| compound | symmetry | case | method | remark | Q at fixed vacancy concentration [eV] |
|---|---|---|---|---|---|
| Ti₅Si₃ (pentatitanium trisilicide) | P6₃/mcm, hexagonal | vacancy-mediated Co diffusion, substituting for Ti, as a complex with a vacant Ti site | PBEsol on r2SCAN geometries | the same calculation in r2SCAN missed its lab check | 2.54 |
| RuAl (ruthenium aluminide) | Pm-3m, cubic | vacancy-mediated Ag diffusion, substituting for Al, as a complex with a vacant Al site | RPBE on r2SCAN geometries | the same calculation in r2SCAN missed its lab check; a structure wasn't relaxed in its final electronic state; a lower, disordered structure isn't counted; an upper bound; the vacancy wasn't relaxed in its final electronic state | 2.65 |
| NiAl | Pm-3m | Ta migration by the vacancy mechanism, on Ni's site, paired with a vacancy of Ni | RPBE on r2SCAN geometries | the same calculation in r2SCAN missed its lab check; an upper bound | 2.24 |
| HfN | Fm-3m | Au migration by the vacancy mechanism, on Hf's site, paired with a vacancy of Hf | PBEsol on r2SCAN geometries | the same calculation in r2SCAN missed its lab check | 3.23 |
| WSi2 | I4/mmm | Co migration by the vacancy mechanism, on Si's site, paired with a vacancy of Si | RPBE on r2SCAN geometries | the same calculation in r2SCAN missed its lab check; may not be converged with the cell's size; the lone guest isn't fully relaxed | 0.41 |
| NbN (niobium mononitride) | P-6m2, hexagonal | vacancy-mediated Co diffusion, substituting for N, as a complex with a vacant N site | RPBE on r2SCAN geometries | the same calculation in r2SCAN missed its lab check; a lower path may be missing | 1.71 |
| CuAl2 | I4/mcm | Hf migration by the vacancy mechanism, on Al's site, paired with a vacancy of Al | PBEsol on r2SCAN geometries | the same calculation in r2SCAN missed its lab check | 0.57 |
| TaC (tantalum monocarbide) | Fm-3m, cubic | vacancy-mediated Ag diffusion, substituting for C, as a complex with a vacant C site | optB86b-vdW on r2SCAN geometries | the same calculation in r2SCAN missed its lab check | 3.17 |